Computed values

| Crystal | Space group | Case | Theory | Remark | Result |
|---|---|---|---|---|---|
| AlAs4Ga6Sb3 | Cm | neutral Ga-on-As antisite defect (GaAs) (site 1 of 4), pure-element reservoirs, 42-atom supercell | DFT-LDA | doubtful: it includes the strain energy of another functional's geometry | E_form 1.6 eV |
| α-cristobalite O2Si | - | substitutional C impurity at the O site (CO), x_C = 12.5% | rMS-RPBEl | - | total spin moment m_s of the cell 2 μ_B; largest single-site spin moment (m_max) 0.847 μ_B |